{"compound": "hydroxylated monoclinic ZrO2 (-111) facet with 4.5 μ-OH groups per nm²", "system": "surface Zr atom (bonded to 6 O; 1.4 Å below the adsorbate-free surface's top heavy atom) beside intact adsorbed NH3, coverage 0.75 × 10¹⁴ cm⁻²", "method": "r2SCAN+rVV10", "remark": "a bond of the surface opens", "shortest Zr-O bond distance [Å]": 1.97, "maximum Zr–O bond length [Å]": 2.20}